Computed values

Formula	Functional	Remark	Result
glassy La-Si-O-N (cation ratio La:Si = 55:45, N/(N+O) = 0.29)	a learned potential	-	density 5.004 g/cm³; number density 67.290 atoms/nm³; mean coordination of the cations 5.722
glassy Ta₀.₇₅Ti₀.₂₅Ox	r2SCAN+rVV10	a learned potential made the glass	density 6.88 g/cm³